{"formula": "amorphous Ga-Zn oxide (Ga:Zn = 5:1)", "case": "Ga atom (with a share of the trapped electrons; neighbours O at 1.89, 1.98 and 2.00 Å; nearest metal Zn at 2.54 Å; 2.34 Å from the defect) at interstitial H (charge -1; as a hydroxyl; nearest metals Zn at 2.3 Å, Ga at 2.3 Å, Ga at 2.4 Å, Ga at 2.7 Å and Ga at 3.0 Å)", "xc": "HSE06 ΔSCF on r2SCAN geometries", "remark": "not checked against measurements; a learned potential made the glass; metals trap two of the electrons; includes a lasting rearrangement of the glass; without the cell's charged background, about 0.2 eV higher per unit of positive charge", "Ga 2p BE shift vs. mean Ga BE of the defect-free film [eV]": -0.68}
{"formula": "aqueous cleavage of the Si-O bond of Si(CH₂OH)(OH)₂-OSiH₃ (a cluster model of a low-k film or a silane's monolayer) by water (helped by H₃PO₄)", "case": "3 added explicit waters, c(etchant) = 1 mol/L, along the associative path", "xc": "LC-ωPBE-D3(BJ)/SMD//B3LYP-D4", "remark": "this method missed its lab check", "relative Gibbs energy of the pre-reactive complex (25 °C, separated reactants as zero) [kJ mol⁻¹]": 6.3, "ΔG(separated reactants → intermediate adduct) at 25 °C [kJ mol⁻¹]": 65.9, "free energy of the second transition state (Si–O bond breaking and hydrogen transfer) with respect to the isolated reactants at 25 °C [kJ mol⁻¹]": 70.0, "Gibbs energy ΔG of the post-reactive complex relative to the reactants at infinite separation (25 °C) [kJ mol⁻¹]": 22.3}
{"formula": "the aqueous cleavage of the Ti-O bond of TiF3-OSi(OH)3 (a cluster model of a silicate of Ti) by H2O2 (keeping its O-O bond)", "case": "3 further explicit waters, etchant at 1 mol/L, a path on which the metal first binds the new group", "xc": "ωB97M-V/SMD//B3LYP-D4", "remark": "this method missed its lab check; includes the metal's uptake of water; the metal may hold too few waters; forms with a further bridge, which can be much lower, were left out", "electronic energy change on forming the reactant complex from the isolated reactants [kJ mol⁻¹]": -108.8, "ΔE‡_el (separated reactants → TS1, Ti-O bond formation) [kJ mol⁻¹]": -77.6, "E_el(INT1, bond intact, new non-water group on the metal) − E_el(separated reactants) [kJ mol⁻¹]": -105.6, "relative electronic energy of TS2 (H transfer, separated reactants as zero) [kJ mol⁻¹]": -69.5, "electronic energy change from separated reactants to the second intermediate, in which the metal has gained a ligand other than water and the bond is still intact [kJ mol⁻¹]": -73.1, "electronic energy of the third saddle point (H transfer) relative to the separated-reactant limit [kJ mol⁻¹]": -72.9}
{"formula": "freestanding (1̄11)-oriented monoclinic ZrO₂ (P21/c) thin film with a thickness of 6 cation layers", "case": "with 2 H2O taken up on each face, doped with 2 N for O and 1 O vacancy per 44 Å² cell, dopants in the outermost cation layer", "xc": "r2SCAN+rVV10", "remark": "not checked against measurements", "average bond-vector distortion on doping, cation layer 1 counted from the dopant side [Å]": 0.33, "average bond-vector distortion on doping, cation layer 2 counted from the dopant side [Å]": 0.05, "average bond-vector distortion on doping, cation layer 3 counted from the dopant side [Å]": 0.02, "average bond-vector distortion on doping, cation layer 4 counted from the dopant side [Å]": 0.01, "average bond-vector distortion on doping, cation layer 5 counted from the dopant side [Å]": 0.00, "average bond-vector distortion on doping, cation layer 6 counted from the dopant side [Å]": 0.00}
{"formula": "wurtzite AlN", "sg": "P63mc", "case": "vacancy of Al next to a vacancy of N, net spin 0 μB at charge +2 and 1 μB at charge +1", "xc": "DD-r2SCAN", "remark": "the spin is unsure; may be a broken-symmetry spin state", "mass-weighted lattice relaxation ΔQ between the +2 and +1 charge states [amu^½ Å]": 1.25, "largest shift in atomic position between the relaxed +2 and +1 charge states [Å]": 0.11}
{"formula": "gas-phase dissociative electron attachment e⁻ + Ta(NtBu)Br → TaBr⁻ + NtBu", "xc": "CCSD(T)//ωB97X-D3(BJ)", "remark": "not checked against measurements; a ground state's spin is unsure", "thermodynamic threshold (T = 0 K) [eV]": 4.81}
{"formula": "wurtzite GaN with Zn on 8.33% of the cation sites and Zr on 8.33% of the cation sites", "case": "(0001) film at +2% biaxial strain, one quasi-random Ga40Zn4Zr4N48 cell", "xc": "LDA", "remark": "not checked against measurements", "unit-cell parameter a [Å]": 3.261, "unit-cell dimension along the c axis [Å]": 5.088}
{"formula": "amorphous In-Zn-O with In:Zn = 2:1", "case": "O atom (bonded to 2 In and 2 Zn; 3.86 Å from the defect) at an O vacancy with one H 3.8 Å away (charge -1; as H on metal; the missing O was bonded to 3 In and 1 Zn; the metals nearest to the vacant site are Zn at 1.8 Å, In at 1.8 Å, In at 2.2 Å, Zn at 2.9 Å and In at 3.2 Å)", "xc": "LAK on r2SCAN geometries", "remark": "such values missed their lab check; a learned potential made the glass; it may ionize in a larger cell; metals trap two of the electrons, and in HSE06 such forms are almost never as stable as charge +1", "¹⁷O quadrupolar coupling constant C_Q [MHz]": 2.19}
{"formula": "zinc-blende GaAs", "sg": "F-43m", "case": "vacancy of As next to interstitial H, net spin 1 μB at charge -1 and 0 μB at charge -2", "xc": "DD-r2SCAN", "remark": "one charge is never the lowest (negative U); the same atoms are lower as another defect; one vibration describes it poorly; such barriers missed their lab check, and real ones can be far lower", "classical thermal barrier for electron capture from the 1D configuration-coordinate model, starting charge state -1 [eV]": 0.17}
{"formula": "hydroxylated monoclinic HfO₂(1̄11) (2.3 terminal and 2.3 bridging OH per nm²) with OH replaced by F at 3.1 per nm²", "case": "recoil ejection of HfF from the surface, HfF kicked as a unit along the outward surface normal, shared ligands included, bound by 6 Hf-O and 1 F-Hf bonds, Hf 2.01 Å below the topmost atom, 1.31 nm² supercell, T = 0 K", "xc": "HSE06 on r2SCAN geometries", "remark": "not checked against measurements", "unrelaxed binding energy of HfF (cost of removal as a neutral unit, all atoms fixed) [eV]": 23.95}
{"formula": "the reaction CHC(O)CC(O)O* + O* → CC(O)CC(O)O* + OH* on Ir(100)", "xc": "optB88-vdW//rev-vdW-DF2", "remark": "the same calculation in rev-vdW-DF2 missed its lab check; a lower minimum lies just before the saddle", "E_act vs. separately adsorbed reactants [eV]": 0.76}
{"formula": "bare MgO(100) slab", "case": "one impact of a neutral 25 eV Ar atom, normal-incidence trajectory aimed 0.1 Å off the highest atom (O), 0.09 Å from O at the top and 0.10 Å from Mg at depth 2.1 Å below the top, slab at 0 K", "xc": "r2SCAN molecular dynamics", "remark": "not checked against measurements; the total energy wasn't well conserved; one trajectory, not a mean", "kinetic energy of the scattered Ar [eV]": 3.58, "final-to-initial energy ratio of scattered Ar [%]": 14.3}
{"formula": "amorphous InGaZnO4 (cooled at 270 K/ps)", "case": "O atom (neighbours Ga at 1.80 Å (which has 4 O), Ga at 1.94 Å (4 O), In at 2.11 Å (5 O)), defect-free, quenched sample 6, rearranged to a lower form, 1 eV broadening, energy scale calibrated to ZnO's measured peak", "xc": "r2SCAN with a full core hole", "remark": "not checked against measurements; a learned potential made the glass", "O K-edge absorption cross section at the 1st of 3 peaks [Mb]": 1.06, "absolute height of the 2nd of 3 peaks in the oxygen K-edge absorption spectrum [Mb]": 0.76, "σ_abs at the 3rd of 3 O K-edge peaks [Mb]": 0.43}
{"formula": "Pca2₁ HfO₂ with 6.25% Ce on the cation sites", "case": "ε = +1% (biaxial), (001) film, Hf₃₀Ce₂O₆₄ SQS supercell, uniform P reversal, oxygen moving across the cation planes via a Pbcm structure", "xc": "HSE06 on r2SCAN+rVV10 geometries", "calculated E_g (at the transition state) [eV]": 3.85}
{"formula": "bilayer of α-In₂Se₃-type In₂S₃, upper layer fourfold side up and lower layer fourfold side down, sliding from AbBcA BaCcB to AbBcA CbAaC stacking", "case": "under 8 GPa of vertical compressive stress, atomic planes lettered upward, capitals mark anions", "xc": "r2SCAN+rVV10", "remark": "not checked against measurements", "lone α-In₂Se₃-type In₂S₃ layer potential step magnitude on this lattice [V]": 1.64}
{"formula": "ScAl", "sg": "Pm3̄m", "case": "vacancy-mediated silicon diffusion, from substitutional Si on the Sc sublattice plus an Sc vacancy, the most stable pair having Si on an Al site", "xc": "PBEsol on r2SCAN geometries", "remark": "not checked against measurements; the whole cell distorts, so it may depend on the cell's size; activation energies built on it missed their lab check", "3D migration barrier [eV]": 1.32, "maximum saddle-point energy of the dopant-moving jumps, with the lowest dopant–vacancy pair as zero [eV]": 1.43}